a-InZnO (In:Zn = 1:5), O atom (bonded to 2 In and 2 Zn; to 2 In and 3 Zn without the defect; 2.44 Å from the defect) at an O vacancy (charge +2; the missing O was bonded to 3 In; nearest metals In at 2.1 Å, In at 2.3 Å, In at 2.9 Å, Zn at 2.9 Å and Zn at 3.1 Å) | LAK on r²SCAN geometries (remark: such values missed their lab check; a learned potential made the glass; includes a lasting rearrangement of the glass) | ¹⁷O QCC (C_Q): -1.04 MHz
Si(100)-(2×1), with one F on each dimer atom, etch step (*Si)2(*SiF)Si• + C2F6(g) → (*Si)2(*SiF)SiF + CF3(CF2)(g) (the dangling bond taking F from C2F6), 1.18 nm² cell | transition-state theory on HSE06-D3(BJ)//r²SCAN+rVV10 (remark: this method missed its lab check on barriers; semilocal DFT tends to lower or remove radicals' barriers) | log10 of the reaction rate per free site (s⁻¹) from the gas at 1 Torr and 25 °C: -16.7 | log10 of the reaction rate per free site (s⁻¹) from the gas at 1 Torr and 250 °C: -8.6 | log10 of the reaction rate per free site (s⁻¹) from the gas at 1 Torr and 600 °C: -4.1 | log10 of the unimolecular rate constant in s⁻¹ at 25 °C, adsorbed state to transition state: -8.2 | log10 of the unimolecular rate constant in s⁻¹ at 250 °C, adsorbed state to transition state: 0.9
interstitial H near the interface of nitrided SiO2 on 4H-SiC(11-20), 5.3 Å into the 4H-SiC from interface 2, bonded to 1 C + 1 Si at charge +1, bonded to 4 Si at charge -1, Fermi level at the VBM of 4H-SiC, against H2 molecules | r2SCAN (remark: one site in one model; not checked against measurements) | E^f (q = +1): 1.01 eV | E^f (q = 0): 2.98 eV
single-atom Sr on a suspended graphene sheet with a 4N-substituted divacancy rim, where it lands, in a periodic sheet of 70 atoms | r²SCAN+rVV10 | work function on the adatom side of the sheet: 3.15 eV
reaction PCl⁻(g) → P(g) + Cl⁻(g) | ωB97M-V//ωB97X-D3(BJ) (remark: not checked against measurements) | fragmentation energy at 0 K: 1.03 eV
Li-Al co-doped wurtzite ZnO with 8.33% Li and 8.33% Al on the cation sites, stress-free, one quasi-random Zn40Li4Al4O48 cell, single domain | HSE06 (remark: not checked against measurements) | piezoelectric stress coefficient e33: 1.04 C m⁻² | piezoelectric stress coefficient e31: -0.57 C m⁻² | piezoelectric stress coefficient e15: -0.40 C m⁻² | e31,f: -1.07 C m⁻²
pristine Cu(111), RuO4 adsorbed on a full inhibitor layer of 3-hexyne (bound by hexyne → C6H9* + ½ H2; 2.7 per nm²), less one molecule per cell,, 1.48 nm² cell | rev-vdW-DF2//r²SCAN+rVV10 (remark: not checked against measurements) | adsorption energy of the intact molecule, negative when bound: -2.44 eV
amorphous Ga-Zn oxide (Ga:Zn = 2:1), O atom (bonded to 2 Ga and 2 Zn; 2.88 Å from the defect) at an O vacancy holding one H (charge -1; as H on metal; the missing O was bonded to 2 Ga and 1 Zn; nearest metals Ga at 1.4 Å, Zn at 1.5 Å, Ga at 2.1 Å, Zn at 3.1 Å and Ga at 3.3 Å) | r2SCAN (remark: such values missed their lab check; a learned potential made the glass; metals trap two of the electrons, and in HSE06 such forms are almost never as stable as charge +1) | ¹⁷O QCC (C_Q): 3.38 MHz | η_Q: 0.83
surface reaction SiCH3* + H* → CH4* + Si* on the Ni/Si-terminated NiSi(111) surface | RPBE//rev-vdW-DF2 (remark: not checked against measurements) | reaction energy for separately adsorbed reactants and products: 0.50 eV
amorphous InGaZnO4 (cooled at 3 K/ps), Ga atom (bonded to 4 O; 3.41 Å from the defect) at interstitial H (charge -1; as a hydroxyl; nearest metals Ga at 2.4 Å, In at 2.4 Å, Zn at 2.4 Å, In at 2.7 Å and Ga at 3.4 Å) | HSE06 on r²SCAN geometries (remark: such values missed their lab check; a learned potential made the glass; metals trap two of the electrons, and in HSE06 such forms are almost never as stable as charge +1; includes a lasting rearrangement of the glass) | ⁷¹Ga QCC (C_Q): 13.8 MHz
Ta (space group Im-3m, cubic), free-standing 1.06 nm diameter [100] nanowire, 16 atoms per repeat, 300 K, current along the wire | PBEsol on rescaled r²SCAN geometries (remark: not checked against measurements; run without spin, though it may be magnetic) | ballistic Landauer conductance: 13.5 G₀ | ballistic electrical conductance divided by cross-section area: 1.21 ×10¹⁵ S/m² | ballistic conductance per unit area relative to bulk: 0.654 | bulk-normalized conductivity (CRTA, same τ as bulk): 0.455
pristine (0001) face of the α polymorph of Al2O3, ordered monolayer of the alcohol C4H10O (R-OH → RO* + H*, R = butyl, H* on a surface anion), 3.41 molecules per nm², 2 per cell | r²SCAN+rVV10 on rev-vdW-DF2 geometries (remark: this kind of calculation missed its lab check; such changes were mostly too negative; protons moved, so the layer isn't quite the equation's product; a surface atom has sunk, which raises the work function, and another form may be as low) | work function change upon coating (vacuum level shift, no band bending): -0.26 eV
CF3C(O)O(ads) → CF3CO(ads) + O(ads) on the Ru(0001) surface | harmonic transition-state theory on rev-vdW-DF2 (remark: this method missed its lab check on barriers) | lg(k_fwd/s⁻¹) at 200 °C: 5.5 | lg(k_fwd/s⁻¹) at 300 °C: 6.8 | lg(k_fwd/s⁻¹) at 400 °C: 7.6 | log10 of the site-normalized backward rate constant in s⁻¹ at unit coverages, 300 °C: 2.5
W on Zr's site in amorphous Zr41Si11N48, mean over sites | PBEsol on r²SCAN geometries (remark: not checked against measurements; a learned potential made the glass) | substitutional formation energy referenced to bulk W and bulk Zr: 2.79 eV
dimerized Ge(100)-(2×1) with one terminal Ge-H bond per dimer atom, etch step (*Ge)2(*GeH)GeF + HF(g) + NH3(g) → (*Ge)(*GeH)GeF2 + *GeH + NH3(g) (HF breaking the Ge-Ge back bond, with NH3 as the proton's relay), 1.28 nm² cell | HSE06-D3(BJ)//r²SCAN+rVV10 (remark: r2SCAN+rVV10 missed its lab check on barriers; a higher saddle may lie on the way; the saddle covers only a later part of the step; the saddle covers only part of the step) | E_a,rev (from adsorbed products): 0.65 eV
amorphous 1:3:2 indium-gallium-zinc oxide, O atom (bonded to 1 Ga and 3 Zn; 3.00 Å from the defect) at an O vacancy holding one H (charge +1; as H on metal; the missing O was bonded to 1 In, 1 Ga and 2 Zn; nearest metals Ga at 1.7 Å, Zn at 2.1 Å, Zn at 2.3 Å, In at 2.8 Å and Ga at 3.5 Å) | LAK on r²SCAN geometries (remark: such values missed their lab check; a learned potential made the glass) | ¹⁷O QCC (C_Q): 2.73 MHz